First-principles data

* Ga4Se3S (space group P63mc, hexagonal): rev-vdW-DF2 theoretical Eg (direct) 0.933 eV
* CaScCu2Ga2 (space group P-3m1): HSE12 mean density of states in a window of roughly ±0.2 eV centred on EF 0.323 states/eV per atom, arithmetic mean of the Voigt and Reuss shear moduli 45.56 GPa, modulus of elasticity (Hill average) 111.0 GPa, elastic stiffness constant C11 175.2 GPa, elastic stiffness constant C12 47.29 GPa, elastic stiffness constant C13 18.53 GPa